{"formula": "KP₆", "sg": "No. 221", "xc": "PET-OMAD-S (machine-learned potential)", "C11 [GPa]": 16.46, "C12 [GPa]": 27.37, "C44 [GPa]": -1.47}
{"formula": "Ga3SbAs4", "sg": "P3m1", "xc": "MACE-MPA-0 (machine-learned potential)", "C11 [GPa]": 84.97, "C12 [GPa]": 39.33, "C13 [GPa]": 33.01, "C33 [GPa]": 75.12, "C44 [GPa]": -62.46}
{"formula": "HfRuBr₆", "sg": "No. 162", "case": "lattice parameters set to HfRuI₆ values", "xc": "r2SCAN+rVV10", "C11 [GPa]": -0.57, "C12 [GPa]": -1.66, "C13 [GPa]": -2.88, "C33 [GPa]": 45.68, "C44 [GPa]": 1.50}
{"formula": "V2PdLi", "sg": "P4/mmm", "xc": "hybrid DFT (HSE06)", "remark": "doubtful: the cell is unstable against strain in DFT", "C11 [GPa]": 117.8, "C12 [GPa]": 203.8, "C13 [GPa]": 96.80, "C33 [GPa]": 226.3, "C44 [GPa]": 62.25}
{"formula": "Ni₂MnTaO₆", "sg": "No. 146", "xc": "SevenNet-l3i5 (machine-learned potential)", "C11 [GPa]": 207.1, "C12 [GPa]": 170.5, "C13 [GPa]": 113.8, "C33 [GPa]": 231.5, "C44 [GPa]": -21.56}
{"formula": "PdNi₈CuSn₂", "sg": "No. 156", "xc": "MACE-MPA-0 (machine-learned potential)", "C11 [GPa]": 255.1, "C12 [GPa]": 132.3, "C13 [GPa]": 100.5, "C33 [GPa]": 259.1, "C44 [GPa]": 22.67}
{"formula": "Rb₂PtC₆N₆", "sg": "No. 162", "case": "lattice parameters set to K₂PtC₆N₆ values", "xc": "DFT (PBEsol)", "C11 [GPa]": 9.77, "C12 [GPa]": 25.35, "C13 [GPa]": 19.60, "C33 [GPa]": 23.50, "C44 [GPa]": 9.41}
{"formula": "CsSe₃Cl", "sg": "No. 160", "xc": "MACE-MPA-0 (machine-learned potential)", "remark": "doubtful: it relaxed to a cell whose proportions differ from the given one's by over 8%", "C11 [GPa]": 9.62, "C12 [GPa]": 22.27, "C13 [GPa]": 0.49, "C33 [GPa]": 8.39, "C44 [GPa]": 1.54}
{"formula": "W₄PdGaS₈", "sg": "No. 216", "xc": "PET-OMat-S (machine-learned potential)", "C11 [GPa]": 150.6, "C12 [GPa]": 98.67, "C44 [GPa]": -142.9}
{"formula": "KCd₂Ge₂As₃", "sg": "No. 166", "xc": "MACE-MPA-0 (machine-learned potential)", "C11 [GPa]": 34.89, "C12 [GPa]": 43.02, "C13 [GPa]": 26.53, "C33 [GPa]": 34.08, "C44 [GPa]": 6.12}
{"formula": "YbBi₂O₄I", "sg": "No. 123", "xc": "MACE-MPA-0 (machine-learned potential)", "C11 [GPa]": 98.87, "C12 [GPa]": 66.42, "C13 [GPa]": 16.76, "C33 [GPa]": 39.08, "C44 [GPa]": 0.18}
{"formula": "Sc₄BiSe₃", "sg": "No. 139", "xc": "SevenNet-0 (machine-learned potential)", "C11 [GPa]": 147.5, "C12 [GPa]": 30.53, "C13 [GPa]": 33.52, "C33 [GPa]": 159.7, "C44 [GPa]": -3.41}
{"formula": "PtIr₃Al₄", "sg": "No. 229", "xc": "hybrid DFT (HSE06)", "remark": "doubtful: the cell is unstable against strain in DFT", "C11 [GPa]": 172.3, "C12 [GPa]": 276.3, "C44 [GPa]": 128.6}
{"formula": "Ti₅Ir₇", "sg": "No. 164", "xc": "SevenNet-l3i5 (machine-learned potential)", "C11 [GPa]": 347.0, "C12 [GPa]": 211.8, "C13 [GPa]": 171.7, "C33 [GPa]": 307.1, "C44 [GPa]": -8.72}
{"formula": "Cd3SiS2F6", "sg": "P-3m1", "xc": "SevenNet-l3i5+D3(BJ) (machine-learned potential)", "C11 [GPa]": 67.08, "C12 [GPa]": 49.85, "C13 [GPa]": 1.42, "C33 [GPa]": 33.46, "C44 [GPa]": -6.90}
{"formula": "Mn₂Pt₃Al", "sg": "No. 99", "xc": "PET-OMat-S (machine-learned potential)", "C11 [GPa]": 123.7, "C12 [GPa]": 154.2, "C13 [GPa]": 111.2, "C33 [GPa]": 246.7, "C44 [GPa]": 63.93}
{"formula": "Ti₂SiGeO₈", "sg": "No. 119", "case": "lattice parameters set to Hf₂SiGeO₈ values", "xc": "DFT (r2SCAN)", "C11 [GPa]": 214.8, "C12 [GPa]": 29.15, "C13 [GPa]": 121.8, "C33 [GPa]": 363.7, "C44 [GPa]": -7.76}
{"formula": "Y₂BiN₂", "sg": "No. 139", "xc": "hybrid DFT (HSE06)", "remark": "doubtful: the cell is unstable against strain in DFT", "C11 [GPa]": 49.64, "C12 [GPa]": 50.68, "C13 [GPa]": 22.93, "C33 [GPa]": 38.56, "C44 [GPa]": 3.83}
{"formula": "TiFe₂Zn", "sg": "No. 123", "case": "lattice parameters set to TiFe₂Cd values", "xc": "SevenNet-0 (machine-learned potential)", "remark": "doubtful: it relaxed to a cell whose proportions differ from the given one's by over 8%", "C11 [GPa]": 68.40, "C12 [GPa]": 22.31, "C13 [GPa]": -3.76, "C33 [GPa]": -53.03, "C44 [GPa]": 14.77}
{"formula": "RuNi₇Ge₄", "sg": "No. 164", "xc": "SevenNet-0 (machine-learned potential)", "C11 [GPa]": 218.6, "C12 [GPa]": 213.8, "C13 [GPa]": 119.2, "C33 [GPa]": 224.8, "C44 [GPa]": 16.28}
{"formula": "CaRhAs", "sg": "P42/mmc", "xc": "SevenNet-l3i5 (machine-learned potential)", "C11 [GPa]": 227.4, "C12 [GPa]": 13.48, "C13 [GPa]": 25.35, "C33 [GPa]": 32.56, "C44 [GPa]": -11.25}
{"formula": "SrRu2Ga2", "sg": "I4/mmm", "xc": "MACE-MPA-0 (machine-learned potential)", "C11 [GPa]": 77.29, "C12 [GPa]": 27.79, "C13 [GPa]": 50.03, "C33 [GPa]": 106.3, "C44 [GPa]": -5.95}
{"formula": "Cu₃As", "sg": "No. 221", "xc": "DFT (LDA)", "remark": "doubtful: the cell is unstable against strain in DFT", "C11 [GPa]": 176.2, "C12 [GPa]": 7.33, "C44 [GPa]": -6.98}
{"formula": "AgCu2Sb4", "sg": "R-3m", "xc": "DFT (r2SCAN)", "C11 [GPa]": 90.82, "C12 [GPa]": 62.14, "C13 [GPa]": 59.65, "C33 [GPa]": 63.48, "C44 [GPa]": -0.05}
{"formula": "Ni3Si", "sg": "Fm-3m", "xc": "DFT (PBEsol)", "remark": "doubtful: the cell is unstable against strain in DFT", "C11 [GPa]": 215.8, "C12 [GPa]": 243.0, "C44 [GPa]": 127.4}
{"formula": "ReCo₂Ge", "sg": "No. 225", "xc": "SevenNet-l3i5 (machine-learned potential)", "C11 [GPa]": 224.7, "C12 [GPa]": 281.4, "C44 [GPa]": 59.96}
{"formula": "TiFePb₂O₆", "sg": "No. 225", "xc": "SevenNet-0 (machine-learned potential)", "C11 [GPa]": 85.77, "C12 [GPa]": 124.1, "C44 [GPa]": 60.09}
{"formula": "Ru₂RhNi₂Co₅", "sg": "No. 166", "xc": "SevenNet-l3i5 (machine-learned potential)", "C11 [GPa]": 358.4, "C12 [GPa]": 180.4, "C13 [GPa]": 147.8, "C33 [GPa]": 408.5, "C44 [GPa]": 37.87}
{"formula": "body-centered cubic La", "xc": "PET-OMat-S (machine-learned potential)", "remark": "doubtful: the cell is unstable against strain in DFT", "C11 [GPa]": -26.47, "C12 [GPa]": 45.77, "C44 [GPa]": 7.83, "experiment": "C44 10 GPa (bcc, bcc phase, stabilised by temperature)"}
{"formula": "Pb₄S₂SeTe", "sg": "No. 156", "xc": "MACE-MPA-0 (machine-learned potential)", "C11 [GPa]": 35.83, "C12 [GPa]": 40.74, "C13 [GPa]": 14.70, "C33 [GPa]": 28.51, "C44 [GPa]": 7.83}
{"formula": "Pb", "sg": "Im-3m", "xc": "MACE-MPA-0 (machine-learned potential)", "remark": "doubtful: the cell is unstable against strain in DFT", "C11 [GPa]": 31.65, "C12 [GPa]": 39.90, "C44 [GPa]": 14.43}
{"formula": "Sc2GeO4", "sg": "Fd-3m", "xc": "DFT (r2SCAN)", "remark": "doubtful: the cell is unstable against strain in DFT", "C11 [GPa]": 194.8, "C12 [GPa]": 115.7, "C44 [GPa]": -14.44}